Relaxed structures from a DFT study of W substituting for Si at the Σ5 (310)[001] symmetric tilt grain boundary in fluorite NiSi2

They can include metastable forms and reference structures, such as a clean host or a free molecule. Learned potentials proposed many of the starting structures, and made any amorphous part.

A periodic cell (Ni56Si111W), relaxed in r2SCAN with the first 26 atoms held:
168
Lattice="5.3861 8.5162 0 -5.3861 8.5162 0 0 0 24.5604" pbc="T T T"
Ni -2.555 5.174 0.981
Ni 2.831 5.174 0.981
Si -3.897 9 1.099
Si 1.489 9.001 1.099
Si -1.43 9.138 1.162
Si 3.956 9.138 1.162
Ni 0.074 2.162 1.95
Ni 0.074 10.678 1.95
Ni -0.148 6.167 22.592
Ni -0.148 14.683 22.592
Si -3.992 10.443 22.722
Si 1.394 10.443 22.722
Si -1.388 10.543 22.737
Si 3.998 10.544 22.737
Si -1.474 4.523 23.595
Si -1.474 13.039 23.595
Si 1.407 4.787 23.678
Ni -2.56 8.873 23.684
Ni 2.826 8.874 23.684
Si 1.407 13.303 23.678
Ni -4.142 7.049 24.383
Si -1.248 7.027 24.362
Ni 1.244 7.049 24.383
Si 4.138 7.027 24.362
Si 0.133 2.947 24.469
Si 0.133 11.463 24.469
Si -3.942 6.654 2.029
Si 1.448 6.655 2.032
Si -1.289 6.662 2.139
Si 4.093 6.668 2.141
Si -1.28 4.004 2.624
Si 1.476 4.001 2.642
Si -1.279 12.517 2.635
Si 1.474 12.523 2.628
Ni -2.594 8.317 3.018
Ni 2.788 8.324 3.027
Ni 0.105 5.729 3.649
Si -3.953 10.032 3.679
Si -1.237 10.026 3.724
Si 1.424 10.032 3.689
Si 4.151 10.032 3.716
Ni 0.101 14.251 3.651
Ni -2.596 11.735 4.51
Ni 2.788 11.753 4.487
Si -3.954 7.427 4.589
Si 1.42 7.429 4.59
Si -1.217 7.452 4.622
Si 4.167 7.451 4.625
Si -1.247 4.895 5.322
Si 1.458 4.898 5.327
Si -1.258 13.414 5.32
Si 1.457 13.421 5.324
Ni 0.133 0.642 5.422
Ni 0.113 9.153 5.444
Si -1.239 2.354 6.175
Si -3.904 10.855 6.224
Si -1.249 10.861 6.218
Si 1.47 10.869 6.189
Ni -2.575 6.583 6.268
Ni 2.786 6.581 6.271
Ni 0.11 4.044 6.998
Ni 0.097 12.575 6.997
Si -3.904 8.308 7.099
Si -1.229 8.293 7.141
Si 1.451 8.288 7.117
Si 4.158 8.295 7.093
Si -1.227 5.713 7.937
Si 1.435 5.721 7.939
Ni 2.839 9.999 7.86
Si -1.238 14.241 7.929
Si 1.449 14.231 7.908
Ni -2.544 9.993 7.953
Si -1.228 3.193 8.71
Si 1.483 3.212 8.709
Si -1.218 11.724 8.739
Si 1.478 11.703 8.665
Ni 0.12 15.949 8.73
Ni 0.088 7.412 8.819
Si 1.476 9.148 9.541
Ni -2.589 4.833 9.574
Ni 2.806 4.877 9.602
Si -3.922 9.13 9.619
Si 4.167 9.19 9.7
Si -1.258 9.142 9.841
Ni 0.172 2.408 10.313
Ni 0.201 10.902 10.298
Si -3.974 6.523 10.448
Si 4.09 6.635 10.39
Si -1.363 6.591 10.475
Si 1.443 6.621 10.583
Ni 2.771 8.269 11.239
Si 1.517 4.022 11.328
Si 1.493 12.542 11.338
Si -1.379 3.81 11.44
Ni -2.813 8.176 11.439
Si -1.353 12.21 11.43
Si 1.502 10.072 11.986
Si -4.184 10.01 12.1
Ni 4.177 10.092 12.138
Si -0.012 5.648 12.244
Ni -0.997 9.87 12.17
Si -0.118 14.103 12.175
W 1.082 7.93 13.246
Ni -2.799 11.788 13.252
Ni 2.51 11.841 13.294
Si -3.977 7.888 13.443
Si -1.48 7.992 13.43
Si 3.743 8.023 13.353
Ni -0.105 14.876 14.214
Si -1.441 10.341 14.345
Si 3.935 10.386 14.339
Ni -0.224 6.111 14.383
Si 1.191 10.228 14.363
Si -4.105 10.339 14.432
Si -1.481 13.025 14.901
Si 1.241 13.007 14.916
Si -1.564 4.402 15.01
Si 1.277 4.438 14.953
Ni -2.784 8.682 15.311
Ni 2.627 8.713 15.3
Si 1.223 7.031 15.874
Ni -0.103 11.304 15.936
Ni -0.088 2.718 15.982
Si -1.488 6.948 16.032
Si -4.172 6.978 15.996
Si 3.962 7.004 15.973
Ni -2.856 5.263 16.843
Ni 2.595 5.304 16.765
Si -4.146 9.554 16.927
Si -1.417 9.603 16.866
Si 1.243 9.594 16.893
Si 3.964 9.559 16.879
Si -1.456 3.618 17.608
Si 1.265 3.625 17.605
Si -1.45 12.148 17.601
Si 1.224 12.108 17.636
Ni -0.104 7.884 17.684
Ni -0.105 16.375 17.736
Si -1.476 6.182 18.493
Si 1.265 6.195 18.46
Si -1.475 14.687 18.488
Si 1.242 14.685 18.527
Ni -2.765 10.462 18.553
Ni 2.618 10.452 18.553
Ni -0.094 4.49 19.273
Ni -0.119 12.984 19.306
Si 1.251 8.745 19.377
Si -4.128 8.751 19.393
Si -1.421 8.753 19.389
Si 3.957 8.753 19.402
Si -1.409 2.814 20.196
Si 1.258 2.83 20.193
Ni -2.803 7.076 20.212
Ni 2.573 7.07 20.203
Si -1.42 11.318 20.212
Si 1.256 11.335 20.2
Si 1.238 5.349 20.986
Si -1.444 5.357 20.972
Si -1.458 13.874 20.981
Si 1.239 13.861 20.995
Ni -0.044 1.122 21.056
Ni -0.044 9.627 21.057
Ni -2.788 12.216 21.846
Ni 2.609 12.216 21.837
Si -1.423 7.937 21.881
Si 3.961 7.937 21.875
Si -4.078 7.908 22.088
Si 1.307 7.905 22.085

A periodic cell (Ni56Si111W), relaxed in r2SCAN with the first 26 atoms held:
168
Lattice="5.3861 8.5162 0 -5.3861 8.5162 0 0 0 24.5604" pbc="T T T"
Ni -2.555 5.174 0.981
Ni 2.831 5.174 0.981
Si -3.897 9 1.099
Si 1.489 9.001 1.099
Si -1.43 9.138 1.162
Si 3.956 9.138 1.162
Ni 0.074 2.162 1.95
Ni 0.074 10.678 1.95
Ni -0.148 6.167 22.592
Ni -0.148 14.683 22.592
Si -3.992 10.443 22.722
Si 1.394 10.443 22.722
Si -1.388 10.543 22.737
Si 3.998 10.544 22.737
Si -1.474 4.523 23.595
Si -1.474 13.039 23.595
Si 1.407 4.787 23.678
Ni -2.56 8.873 23.684
Ni 2.826 8.874 23.684
Si 1.407 13.303 23.678
Ni -4.142 7.049 24.383
Si -1.248 7.027 24.362
Ni 1.244 7.049 24.383
Si 4.138 7.027 24.362
Si 0.133 2.947 24.469
Si 0.133 11.463 24.469
Si -3.957 6.645 2.03
Si 1.43 6.648 2.028
Si -1.311 6.67 2.139
Si 4.081 6.666 2.142
Si -1.299 3.993 2.631
Si 1.462 4.003 2.635
Si -1.296 12.511 2.628
Si 1.461 12.518 2.638
Ni -2.622 8.318 3.024
Ni 2.773 8.319 3.02
Ni 0.072 5.727 3.647
Si -3.985 10.02 3.694
Si -1.257 10.028 3.709
Si 1.404 10.019 3.691
Si 4.13 10.03 3.715
Ni 0.076 14.24 3.656
Ni -2.619 11.733 4.497
Ni 2.76 11.73 4.505
Si -4 7.428 4.588
Si -1.26 7.436 4.626
Si 1.392 7.425 4.577
Si 4.133 7.444 4.627
Si -1.291 4.89 5.315
Si 1.421 4.883 5.309
Si -1.284 13.4 5.327
Si 1.415 13.394 5.331
Ni 0.078 0.636 5.446
Ni 0.081 9.14 5.423
Si -1.3 2.331 6.213
Si 1.444 2.336 6.203
Si -1.29 10.838 6.197
Si 1.434 10.84 6.209
Ni -2.65 6.567 6.271
Ni 2.746 6.568 6.256
Ni 0.067 4.045 6.991
Ni 0.064 12.531 7.015
Si -3.987 8.273 7.121
Si -1.286 8.282 7.095
Si 1.405 8.278 7.104
Si 4.095 8.279 7.117
Si -1.275 5.707 7.908
Si 1.372 5.728 7.899
Ni -2.598 9.963 7.921
Ni 2.763 9.957 7.933
Si -1.293 14.204 7.904
Si 1.382 14.212 7.925
Si -1.266 3.159 8.69
Si 1.411 3.152 8.671
Si -1.278 11.691 8.73
Si 1.417 11.677 8.727
Ni 0.025 7.439 8.777
Ni 0.007 15.905 8.785
Ni 2.715 4.832 9.547
Ni -2.601 4.816 9.557
Si -3.992 9.084 9.588
Si 1.389 9.151 9.631
Si 4.036 9.125 9.815
Si -1.332 9.163 9.786
Ni 0.115 2.33 10.286
Si -3.956 6.511 10.434
Si -1.378 6.595 10.434
Si 3.901 6.61 10.421
Ni 0.112 10.941 10.398
Si 1.333 6.515 10.457
Si 1.339 4.01 11.277
Si -1.61 12.308 11.308
Si 1.641 12.522 11.339
Si -1.341 3.702 11.426
Ni -2.781 8.178 11.362
Ni 2.5 8.189 11.416
Ni 4.207 9.937 12.125
Si -4.123 9.985 12.062
Ni -1.362 9.991 12.097
Si -0.117 14.297 12.122
Si -0.158 5.612 12.231
Si 0.884 9.719 12.157
Ni -2.94 11.789 13.13
W 0.039 12.022 13.121
Si -3.885 7.888 13.419
Si 3.928 7.989 13.38
Si -1.442 8.053 13.388
Ni 2.781 12.018 13.379
Si 1.494 7.848 13.526
Ni 0.04 14.909 14.198
Ni -0.041 6.376 14.271
Si 4.016 10.37 14.32
Si -4.097 10.373 14.424
Si 1.53 10.366 14.416
Si -1.55 10.476 14.374
Si 1.413 4.513 14.925
Si -1.336 4.546 15.007
Si 1.361 13.092 15.009
Ni -2.744 8.745 15.299
Ni 2.704 8.681 15.326
Si 4.027 6.89 15.938
Ni 0.033 11.217 15.899
Ni -0.054 2.771 15.978
Si -4.112 7.029 15.997
Si -1.385 7.04 15.99
Si 1.294 7.017 16.029
Ni -2.743 5.333 16.811
Ni 2.588 5.332 16.85
Si -4.106 9.598 16.92
Si -1.355 9.625 16.865
Si 1.293 9.561 16.889
Si 4.022 9.588 16.886
Si -1.388 12.168 17.51
Si -1.416 3.635 17.608
Si 1.314 3.633 17.614
Si 1.29 12.147 17.585
Ni -0.084 7.892 17.736
Ni -0.063 16.399 17.719
Si -1.429 6.201 18.519
Si 1.283 6.197 18.519
Ni -2.723 10.467 18.548
Ni 2.642 10.465 18.548
Si -1.436 14.704 18.488
Si 1.293 14.706 18.5
Ni -0.077 4.481 19.291
Ni -0.057 12.999 19.274
Si -4.096 8.765 19.39
Si -1.409 8.765 19.408
Si 1.281 8.763 19.393
Si 3.984 8.756 19.391
Si -1.395 2.815 20.204
Si 1.286 2.826 20.184
Ni -2.792 7.078 20.22
Ni 2.598 7.088 20.223
Si -1.382 11.344 20.179
Si 1.279 11.342 20.195
Si -1.438 5.353 20.977
Si 1.258 5.354 20.998
Si -1.426 13.873 20.959
Si 1.254 13.865 20.996
Ni -0.028 1.122 21.054
Ni -0.031 9.639 21.059
Ni -2.764 12.217 21.832
Ni 2.614 12.214 21.845
Si -1.41 7.946 21.882
Si 3.978 7.947 21.884
Si -4.073 7.905 22.085
Si 1.315 7.907 22.09

A periodic cell (Ni56Si111W), relaxed in r2SCAN with the first 26 atoms held:
168
Lattice="5.3861 8.5162 0 -5.3861 8.5162 0 0 0 24.5604" pbc="T T T"
Ni -2.555 5.174 0.981
Ni 2.831 5.174 0.981
Si -3.897 9 1.099
Si 1.489 9.001 1.099
Si -1.43 9.138 1.162
Si 3.956 9.138 1.162
Ni 0.074 2.162 1.95
Ni 0.074 10.678 1.95
Ni -0.148 6.167 22.592
Ni -0.148 14.683 22.592
Si -3.992 10.443 22.722
Si 1.394 10.443 22.722
Si -1.388 10.543 22.737
Si 3.998 10.544 22.737
Si -1.474 4.523 23.595
Si -1.474 13.039 23.595
Si 1.407 4.787 23.678
Ni -2.56 8.873 23.684
Ni 2.826 8.874 23.684
Si 1.407 13.303 23.678
Ni -4.142 7.049 24.383
Si -1.248 7.027 24.362
Ni 1.244 7.049 24.383
Si 4.138 7.027 24.362
Si 0.133 2.947 24.469
Si 0.133 11.463 24.469
Si -3.956 6.646 2.034
Si 1.435 6.649 2.032
Si -1.307 6.668 2.142
Si 4.085 6.665 2.145
Si -1.294 3.996 2.637
Si 1.465 4.004 2.64
Si -1.293 12.514 2.637
Si 1.465 12.521 2.646
Ni -2.617 8.32 3.024
Ni 2.779 8.322 3.022
Ni 0.079 5.727 3.65
Si -3.978 10.028 3.694
Si -1.255 10.034 3.717
Si 1.411 10.028 3.696
Si 4.135 10.036 3.719
Ni 0.079 14.243 3.666
Ni -2.62 11.738 4.509
Ni 2.769 11.737 4.513
Si -3.993 7.434 4.593
Si -1.246 7.444 4.626
Si 1.397 7.43 4.582
Si 4.141 7.453 4.633
Si -1.274 4.893 5.329
Si 1.424 4.89 5.327
Si -1.279 13.407 5.347
Si 1.425 13.401 5.346
Ni 0.092 0.653 5.445
Ni 0.09 9.155 5.425
Si -1.289 2.343 6.231
Si 1.458 2.344 6.233
Si -1.279 10.852 6.213
Si 1.443 10.854 6.224
Ni -2.628 6.575 6.266
Ni 2.747 6.58 6.262
Ni 0.077 4.056 7.028
Ni 0.07 12.543 7.027
Si -3.954 8.292 7.112
Si -1.27 8.289 7.1
Si 1.411 8.292 7.111
Si 4.096 8.295 7.109
Si -1.278 5.721 7.928
Si 1.405 5.734 7.931
Ni -2.566 9.972 7.947
Ni 2.769 9.972 7.946
Si -1.277 14.232 7.921
Si 1.402 14.231 7.932
Si -1.257 3.162 8.734
Si 1.445 3.168 8.705
Si 1.419 11.69 8.75
Ni 0.037 15.935 8.731
Ni 0.033 7.448 8.777
Si -1.222 11.678 8.782
Ni -2.616 4.828 9.563
Ni 2.78 4.843 9.57
Si -3.975 9.076 9.589
Si 1.407 9.122 9.649
Si 4.083 9.114 9.778
Si -1.309 9.175 9.837
Ni 0.155 2.34 10.327
Si 1.374 6.514 10.443
Si -1.386 6.601 10.421
Ni 0.193 10.942 10.492
Si -1.241 15.023 10.548
Si 1.26 15.015 10.524
Si 1.429 4.002 11.309
Si -1.483 12.461 11.348
Si -1.411 3.754 11.372
Ni -2.827 8.11 11.39
Ni 2.646 8.081 11.374
Si 1.492 12.769 11.415
Si -3.978 10.039 12.027
Ni 4.006 10.029 12.045
Ni -1.508 10.064 12.014
Si 1.606 10.083 12.04
Si -0.117 5.589 12.185
W 0.003 12.002 13.234
Si 3.972 7.945 13.322
Ni -2.868 11.884 13.272
Ni 2.737 11.901 13.32
Si -3.991 7.822 13.391
Si 1.465 7.933 13.417
Si -1.489 8.018 13.356
Ni -0.042 6.374 14.227
Si -1.516 10.282 14.299
Si 4.024 10.304 14.294
Ni -0.05 14.831 14.261
Si -4.118 10.328 14.38
Si 1.421 10.305 14.43
Si 1.286 4.52 14.907
Si -1.531 13.114 14.885
Si 1.439 13.129 14.919
Si -1.38 4.52 14.951
Ni -2.819 8.677 15.28
Ni 2.684 8.673 15.305
Ni -0.051 2.786 15.944
Ni -0.071 11.223 15.918
Si -4.152 6.994 16.003
Si -1.403 7.013 15.954
Si 1.278 7.008 15.984
Si 4.024 6.983 15.974
Ni -2.756 5.3 16.787
Ni 2.633 5.286 16.768
Si -1.408 9.576 16.84
Si -4.127 9.583 16.906
Si 1.269 9.564 16.884
Si 4.009 9.605 16.872
Si -1.421 3.623 17.596
Si 1.304 3.619 17.604
Si -1.401 12.129 17.572
Si 1.274 12.133 17.577
Ni -0.084 7.871 17.701
Ni -0.081 16.405 17.738
Si -1.438 6.187 18.499
Si 1.288 6.182 18.482
Ni -2.734 10.454 18.54
Ni 2.63 10.461 18.536
Si -1.446 14.701 18.485
Si 1.292 14.703 18.491
Ni -0.067 4.477 19.266
Ni -0.07 13 19.266
Si -4.108 8.76 19.398
Si -1.404 8.752 19.392
Si 1.268 8.755 19.383
Si 3.971 8.76 19.4
Si -1.397 2.814 20.192
Si 1.282 2.819 20.187
Ni -2.789 7.072 20.206
Ni 2.587 7.071 20.197
Si -1.39 11.333 20.192
Si 1.274 11.342 20.188
Si 1.25 5.348 20.994
Si -1.429 5.352 20.967
Si -1.431 13.87 20.962
Si 1.25 13.865 20.992
Ni -0.035 1.124 21.058
Ni -0.033 9.636 21.054
Ni -2.768 12.215 21.832
Ni 2.615 12.216 21.833
Si -1.413 7.943 21.88
Si 3.969 7.941 21.875
Si -4.072 7.904 22.082
Si 1.313 7.904 22.084

A periodic cell (Ni56Si111W), relaxed in r2SCAN with the first 26 atoms held:
168
Lattice="5.3861 8.5162 0 -5.3861 8.5162 0 0 0 24.5604" pbc="T T T"
Ni -2.555 5.174 0.981
Ni 2.831 5.174 0.981
Si -3.897 9 1.099
Si 1.489 9.001 1.099
Si -1.43 9.138 1.162
Si 3.956 9.138 1.162
Ni 0.074 2.162 1.95
Ni 0.074 10.678 1.95
Ni -0.148 6.167 22.592
Ni -0.148 14.683 22.592
Si -3.992 10.443 22.722
Si 1.394 10.443 22.722
Si -1.388 10.543 22.737
Si 3.998 10.544 22.737
Si -1.474 4.523 23.595
Si -1.474 13.039 23.595
Si 1.407 4.787 23.678
Ni -2.56 8.873 23.684
Ni 2.826 8.874 23.684
Si 1.407 13.303 23.678
Ni -4.142 7.049 24.383
Si -1.248 7.027 24.362
Ni 1.244 7.049 24.383
Si 4.138 7.027 24.362
Si 0.133 2.947 24.469
Si 0.133 11.463 24.469
Si -3.95 6.645 2.024
Si 1.434 6.642 2.028
Si -1.296 6.661 2.139
Si 4.087 6.659 2.132
Si -1.288 3.985 2.627
Si 1.471 3.99 2.636
Si -1.299 12.501 2.63
Si 1.47 12.51 2.63
Ni -2.613 8.319 3.008
Ni 2.782 8.31 3.009
Ni 0.09 5.705 3.65
Ni 0.084 14.226 3.631
Si -3.974 10.024 3.721
Si -1.25 10.017 3.713
Si 1.421 10.011 3.679
Si 4.141 10.02 3.708
Ni -2.61 11.719 4.493
Ni 2.783 11.72 4.484
Si -4.009 7.436 4.553
Si -1.24 7.432 4.6
Si 1.419 7.395 4.569
Si 4.154 7.433 4.607
Si 1.429 4.847 5.345
Si -1.288 4.886 5.314
Si -1.26 13.372 5.306
Si 1.44 13.386 5.289
Ni 0.085 0.629 5.418
Ni 0.109 9.114 5.4
Si -1.268 2.324 6.21
Ni 2.791 6.541 6.229
Ni -2.664 6.594 6.201
Si -1.279 10.826 6.203
Si 1.464 10.808 6.18
Si 1.452 2.355 6.303
Ni 0.02 4.067 6.99
Ni 0.119 12.51 6.952
Si 1.422 8.211 7.09
Si -3.958 8.307 7.103
Si -1.249 8.257 7.077
Si 4.135 8.25 7.089
Si -1.32 5.754 7.822
Si 1.494 5.623 7.871
Ni -2.524 9.913 7.903
Ni 2.775 9.897 7.885
Si -1.228 14.167 7.872
Si 1.407 14.202 7.862
Si -1.256 3.059 8.672
Si -1.255 11.67 8.69
Si 1.466 11.661 8.659
Ni 0.063 15.884 8.742
Ni 0.055 7.42 8.751
Ni -2.637 4.834 9.496
Si -3.94 9.126 9.547
Ni 2.896 4.868 9.556
Si 1.435 9.084 9.603
Si 4.074 9.093 9.755
Si -1.313 9.169 9.789
W 0.064 4.905 9.876
Ni 0.082 2.224 10.299
Ni 0.205 10.872 10.312
Si -3.98 6.509 10.41
Si -1.477 6.689 10.43
Si 1.585 6.622 10.507
Si 4.071 6.611 10.456
Si 1.777 3.534 11.024
Si 1.56 12.536 11.309
Ni -2.828 8.154 11.446
Si -1.273 12.262 11.385
Ni 2.633 8.225 11.459
Si -1.272 3.672 11.642
Si -4.279 9.89 12.088
Ni -1.211 10.001 12.091
Si 1.301 10.052 12.086
Ni 4.136 9.976 12.186
Si -0.054 14.11 12.212
Si 0.565 5.026 12.521
Ni -2.949 11.981 13.247
Si -1.45 8.025 13.35
Ni 2.548 11.89 13.305
Si 1.417 7.903 13.423
Si 3.909 8.034 13.437
Si -3.939 7.872 13.484
Ni -0.043 6.359 14.239
Si -1.481 10.441 14.268
Ni -0.069 14.868 14.264
Si -4.074 10.362 14.41
Si 1.28 10.378 14.426
Si 3.929 10.392 14.365
Si -1.47 4.545 14.912
Si -1.484 13.055 14.93
Si 1.272 4.529 15.01
Si 1.285 13.045 14.951
Ni -2.751 8.721 15.294
Ni 2.589 8.725 15.322
Ni -0.071 2.803 15.937
Ni -0.118 11.318 15.921
Si -4.125 7.024 16.015
Si -1.398 7.021 15.97
Si 1.241 7.023 16.016
Si 3.967 7.028 15.99
Ni -2.768 5.319 16.797
Ni 2.611 5.316 16.804
Si -4.129 9.601 16.901
Si -1.404 9.613 16.871
Si 1.222 9.609 16.914
Si 3.978 9.627 16.877
Si -1.43 3.648 17.61
Si 1.275 3.635 17.633
Si -1.436 12.159 17.61
Si 1.264 12.162 17.596
Ni -0.101 7.896 17.734
Ni -0.095 16.426 17.716
Si -1.456 6.2 18.505
Si 1.273 6.205 18.5
Ni 2.616 10.482 18.545
Si -1.451 14.724 18.502
Si 1.278 14.724 18.496
Ni -2.759 10.471 18.553
Ni -0.081 4.499 19.288
Ni -0.08 13.018 19.276
Si -4.121 8.769 19.395
Si -1.426 8.769 19.404
Si 1.266 8.77 19.397
Si 3.959 8.776 19.398
Si -1.407 2.83 20.199
Si 1.267 2.835 20.202
Ni -2.807 7.084 20.215
Ni 2.585 7.086 20.211
Si -1.399 11.344 20.198
Si 1.266 11.356 20.198
Si -1.445 5.365 20.974
Si 1.251 5.356 21
Si -1.441 13.881 20.971
Si 1.248 13.87 20.998
Ni -0.045 1.131 21.055
Ni -0.04 9.647 21.058
Ni -2.771 12.219 21.84
Ni 2.611 12.22 21.843
Si -1.416 7.946 21.88
Si 3.971 7.946 21.881
Si -4.08 7.91 22.087
Si 1.308 7.91 22.086

A slab (Ni56Si111W), relaxed in r2SCAN with the first 26 atoms held:
168
Lattice="5.3861 8.5162 0 -5.3861 8.5162 0 0 0 37.64" pbc="T T F"
Ni -0.23 6.217 18.13
Ni -0.23 14.733 18.13
Si -4.056 10.479 18.212
Si 1.33 10.479 18.212
Si -1.439 10.577 18.234
Si 3.947 10.577 18.234
Si -1.525 4.531 19.101
Si -1.525 13.046 19.101
Si 1.354 4.805 19.171
Ni -2.628 8.946 19.198
Ni 2.758 8.946 19.198
Si 1.354 13.321 19.171
Ni -4.043 7.02 19.839
Si -1.496 6.996 19.829
Ni 1.343 7.019 19.839
Si 3.89 6.996 19.829
Si 0.082 2.97 19.974
Si 0.082 11.487 19.974
Ni -2.606 5.163 21.07
Ni 2.78 5.162 21.07
Si -3.947 8.991 21.174
Si 1.439 8.991 21.174
Si -1.452 9.127 21.224
Si 3.934 9.127 21.224
Ni 0.034 2.175 22.011
Ni 0.034 10.691 22.011
Si 1.703 3.856 6.801
Si 3.558 10.899 7.333
Si -1.973 10.76 7.404
Si 1.205 11.24 7.36
Si -1.77 5.327 8.025
Si 1.222 13.561 8.039
Ni -0.401 0.808 8.134
Si 1.691 5.634 8.245
Ni -0.178 9.58 8.153
W -0.093 3.574 8.704
Si -4.076 7.807 8.829
Si -1.607 7.832 8.765
Si 1.203 7.913 8.844
Si -3.817 10.183 8.808
Si 3.669 7.693 8.864
Ni -2.708 12.243 9.074
Ni 2.57 11.999 9.215
Ni -0.165 6.16 9.735
Ni -0.056 14.667 9.719
Si 1.17 10.379 9.841
Si -1.432 10.501 9.846
Si 3.902 10.254 9.854
Ni -2.816 8.825 10.633
Si -1.516 4.523 10.705
Si 1.274 4.491 10.665
Ni 2.484 8.66 10.72
Si -1.392 13.033 10.651
Si 1.207 13.001 10.669
Si 3.946 7.014 11.391
Si -4.193 7.126 11.391
Si -1.489 7.094 11.392
Ni -0.178 2.812 11.517
Si 1.132 6.995 11.461
Ni -0.1 11.299 11.579
Ni -2.857 5.453 12.345
Si -4.177 9.642 12.282
Si -1.51 9.626 12.326
Si 3.888 9.61 12.318
Ni 2.575 5.381 12.357
Si 1.215 9.59 12.378
Si 1.223 3.643 13.137
Si -1.499 3.692 13.145
Ni -0.163 16.436 13.141
Ni -0.179 7.906 13.166
Si -1.491 12.178 13.166
Si 1.247 12.207 13.179
Si 1.209 6.249 14.015
Si -1.516 6.25 14.035
Si 3.887 6.259 14.029
Ni -2.819 10.487 14.044
Ni 2.581 10.502 14.043
Si 1.189 14.788 14.027
Ni -0.134 4.532 14.801
Si -4.193 8.802 14.829
Ni -0.137 13.055 14.818
Si -1.48 8.792 14.882
Si 1.194 8.8 14.855
Si 3.92 8.8 14.873
Si -1.452 2.847 15.706
Si 1.212 2.856 15.701
Ni -2.876 7.138 15.734
Ni 2.519 7.142 15.725
Si -1.462 11.365 15.699
Si 1.214 11.375 15.703
Ni -0.091 1.141 16.543
Si -1.502 5.409 16.485
Si 1.18 5.405 16.519
Ni -0.097 9.663 16.545
Si -1.506 13.928 16.489
Si 1.18 13.923 16.529
Ni -2.832 12.256 17.334
Ni 2.557 12.255 17.334
Si -1.478 7.994 17.39
Si 3.911 7.995 17.391
Si -4.138 7.94 17.605
Si 1.251 7.939 17.603
Si -4.002 6.657 22.083
Si 1.384 6.657 22.082
Si -1.303 6.676 22.176
Si 4.083 6.675 22.176
Si -1.335 3.992 22.71
Si 1.429 3.998 22.71
Si -1.335 12.509 22.711
Si 1.429 12.514 22.711
Ni -2.646 8.308 23.074
Ni 2.741 8.308 23.073
Ni 0.05 5.704 23.704
Si -4.002 10.022 23.745
Si 1.384 10.022 23.745
Ni 0.05 14.22 23.705
Si -1.296 10.026 23.769
Si 4.09 10.026 23.768
Si -4.013 7.401 24.641
Si 1.373 7.401 24.641
Ni -2.651 11.721 24.561
Ni 2.735 11.721 24.561
Si -1.278 7.415 24.668
Si 4.108 7.415 24.668
Ni 0.055 0.625 25.442
Si -1.289 4.853 25.393
Si 1.382 4.851 25.398
Ni 0.055 9.141 25.442
Si -1.289 13.37 25.393
Si 1.383 13.367 25.398
Si -1.313 2.315 26.28
Si 1.408 2.316 26.28
Ni -2.648 6.518 26.29
Ni 2.737 6.518 26.29
Si -1.313 10.832 26.28
Si 1.408 10.832 26.28
Ni 0.045 3.991 27.087
Si -3.962 8.267 27.103
Si -1.328 8.267 27.103
Si 1.424 8.267 27.103
Si 4.058 8.267 27.103
Ni 0.045 12.507 27.087
Ni -2.642 9.942 27.924
Ni 2.744 9.943 27.924
Si -1.293 5.671 27.983
Si 1.383 5.67 27.982
Si -1.293 14.187 27.983
Si 1.383 14.187 27.983
Ni 0.045 7.412 28.638
Ni 0.045 15.928 28.638
Si -1.333 3.157 28.884
Si 1.427 3.154 28.878
Si -1.333 11.673 28.884
Si 1.427 11.67 28.878
Ni -2.648 4.891 29.619
Ni 2.737 4.891 29.619
Si -3.996 9.034 29.714
Si -1.295 9.036 29.721
Si 1.39 9.034 29.714
Si 4.091 9.036 29.72
Ni 0.049 2.183 30.316
Ni 0.049 10.699 30.316
Si -1.155 6.489 30.468
Si 1.248 6.487 30.469
Si -1.157 15.005 30.468
Si 1.247 15.003 30.469
Ni -2.648 7.997 31.139
Ni 2.738 7.999 31.14
